HSE06 ΔSCF on r²SCAN+rVV10 geometries predicts that a surface Hf atom (bonded to 4 F and 4 O; 2.2 Å below the adsorbate-free surface's top heavy atom) beside intact adsorbed dicobalt hexacarbonyl tert-butylacetylene on fluorinated monoclinic HfO2(-111), with 18.3 F per nm² (coverage 0.76 per nm²) (remark: its lab check passed, but had no case like this; the surface is metastable, as it has a lower form; a bond of the surface opens; less sure, as electrons probably drifted into a level that the hole pulls down; less sure for a transition metal in a compound) has a Hf 4f7/2 binding energy shift relative to the substrate peak of 0.98 eV.